DFT results

SevenNet-l3i5 (machine-learned potential) gives SrInVF₆ (space group P312, No. 149) (remark: without LO-TO splitting) a highest Γ-point phonon frequency of 465 cm-1.